DFT-PBEsol run on V2GaC [P63/mmc], F substituting for C, 1 in 8 finished: electronic density of states near the Fermi level (within about 0.4 eV) = 0.633 states/eV per atom
GFN1-xTB (tight binding) run on NbW₃S₇Se [Cm, #8], As_S (site 4 of 7), 1 in 14 finished: electronic density of states near the Fermi level (within about 0.4 eV) = 0.412 states/eV per atom
DFT (LDA) run on alpha-MoB₂ [P6/mmm, #191], Sc_Mo, 1 in 8 finished: electronic density of states near the Fermi level (within about 0.4 eV) = 0.432 states/eV per atom
DFT-PBEsol run on modified-fluorite RuO₂, Sr_Ru, 1 in 8 finished: electronic density of states near the Fermi level (within about 0.4 eV) = 0.618 states/eV per atom
DFT-r2SCAN run on NbAgIn2 [P4/mmm] finished: electronic density of states near the Fermi level (within about 0.4 eV) = 0.319 states/eV per atom
DFT-PBEsol run on Sc₄Pt₃Sn intermetallic [Pmm2, #25] finished: electronic density of states near the Fermi level (within about 0.4 eV) = 0.681 states/eV per atom
rev-vdW-DF2 run on YScB₄ (yttrium scandium boride) [P6/mmm, #191], Y_Sc⁰, 24-atom cell finished: electronic density of states near the Fermi level (within about 0.4 eV) = 0.323 states/eV per atom
HSE12s run on Ti₅Cu₃Al₂ intermetallic [P3m1, #156], Al_Cu⁰ (site 3 of 3), 40-atom cell finished: electronic density of states near the Fermi level (within about 0.4 eV) = 0.566 states/eV per atom
SOGGA11 run on NbNiSn [P63/mmc], In substituting for Sn, 1 in 12 finished: electronic density of states near the Fermi level (within about 0.4 eV) = 0.986 states/eV per atom
DFT-r2SCAN run on CrNi₃Te₄ (chromium nickel telluride) [P4̄3m, #215] finished: electronic density of states near the Fermi level (within about 0.4 eV) = 0.717 states/eV per atom, spin polarisation near the Fermi level = 1.42 %, maximum spin magnetic moment on a single atom = 2.796 μB
DFT-PBEsol run on Ti₂O₃ (titanium oxide) [Immm, #71], N_O (site 1 of 2), 1 in 27 finished: electronic density of states near the Fermi level (within about 0.4 eV) = 0.455 states/eV per atom
r²SCAN+rVV10 run on VWGeSi₃ [P4mm, #99] finished: electronic density of states near the Fermi level (within about 0.4 eV) = 0.299 states/eV per atom
r²SCAN+SOC run on TiHf2C2N [P3m1], Se substituting for C (next to 3 Hf and 3 Ti), 1 in 8 finished: electronic density of states near the Fermi level (within about 0.4 eV) = 0.277 states/eV per atom
optB86b-vdW run on BaMn2Al9 [P6/mmm] finished: electronic density of states near the Fermi level (within about 0.4 eV) = 0.500 states/eV per atom, spin polarisation near the Fermi level = -22.95 %, maximum spin magnetic moment on a single atom = 1.353 μB
DFT-r2SCAN run on Ba₅Al₆ intermetallic [P6̄m2, #187], Ca_Ba (16-fold site), 1 in 15 finished: electronic density of states near the Fermi level (within about 0.4 eV) = 0.639 states/eV per atom
DFT-r2SCAN run on SrRh₂As₂ (strontium rhodium arsenide) [I4/mmm, #139], Sn_As, 1 in 10 finished: electronic density of states near the Fermi level (within about 0.4 eV) = 0.626 states/eV per atom
DFT-PBEsol run on V3Pd5 [Cmmm], neutral Pd-on-V antisite (next to 8 Pd and 4 V), 32-atom cell finished: electronic density of states near the Fermi level (within about 0.4 eV) = 1.127 states/eV per atom, spin polarisation near the Fermi level = 8.27 %, total spin magnetic moment of the cell = 0.949 μB, maximum spin magnetic moment on a single atom = 0.477 μB
DFT-PBEsol run on Ti8Al4C3N [P2/m], neutral N interstitial, 32-atom cell finished: electronic density of states near the Fermi level (within about 0.4 eV) = 0.408 states/eV per atom
HSE12s run on Ba₂InGa₃Ge₄ (barium indium gallium germanide) [P4̄m2, #115] finished: electronic density of states near the Fermi level (within about 0.4 eV) = 0.301 states/eV per atom
DFT-r2SCAN run on WPd₂ intermetallic [I4/mmm, #139], Pd_W⁰, 27-atom cell finished: electronic density of states near the Fermi level (within about 0.4 eV) = 0.705 states/eV per atom
MVS run on TaSn₂S₃Te₂Se [Cm, #8] finished: electronic density of states near the Fermi level (within about 0.4 eV) = 0.301 states/eV per atom
DFT-PBEsol run on theta-Al₂Cu [I4/mcm, #140], Ir_Cu, 6.25% Ir finished: electronic density of states near the Fermi level (within about 0.4 eV) = 0.374 states/eV per atom
DFT-r2SCAN run on NpRh₂Ge₂ (neptunium rhodium germanide) [I4/mmm, #139], Si_Ge, 25% Si finished: electronic density of states near the Fermi level (within about 0.4 eV) = 0.644 states/eV per atom, spin polarisation near the Fermi level = 34.27 %, total spin magnetic moment of the cell = 8.754 μB, maximum spin magnetic moment on a single atom = 3.823 μB
DFT-r2SCAN run on face-centered cubic Ag finished: electronic density of states near the Fermi level (within about 0.4 eV) = 0.283 states/eV per atom
HISS run on Sc5O2 [P-1], neutral Sc vacancy (site 3 of 3), 28-atom cell finished: electronic density of states near the Fermi level (within about 0.4 eV) = 0.582 states/eV per atom
r²SCAN+SOC run on La₂Sc₂Ge₂N [I4/mmm, #139], V_Sc⁰, 35-atom cell finished: electronic density of states near the Fermi level (within about 0.4 eV) = 0.476 states/eV per atom
vdW-DF3-opt2 run on SrMg₆Au₄ intermetallic [P6̄m2, #187], Mg_Au⁰ (9-fold site), 33-atom cell finished: electronic density of states near the Fermi level (within about 0.4 eV) = 0.450 states/eV per atom
r²SCAN+SOC run on ScPtGaAl intermetallic [Cmc2₁, #36] finished: electronic density of states near the Fermi level (within about 0.4 eV) = 0.367 states/eV per atom
DFT-HSE06 run on Nb₂MoZn intermetallic [P4/mmm, #123] finished: electronic density of states near the Fermi level (within about 0.4 eV) = 0.396 states/eV per atom
SCAN+rVV10 run on infinite-layer SrCuO₂ [P4/mmm, #123], F_O, 1 in 16 finished: electronic density of states near the Fermi level (within about 0.4 eV) = 0.165 states/eV per atom
DFT-r2SCAN run on Y₂PtAl intermetallic [P4/mmm, #123], V_Al⁰, 32-atom cell finished: electronic density of states near the Fermi level (within about 0.4 eV) = 0.481 states/eV per atom
DFT-PBEsol run on bcc In finished: electronic density of states near the Fermi level (within about 0.4 eV) = 0.493 states/eV per atom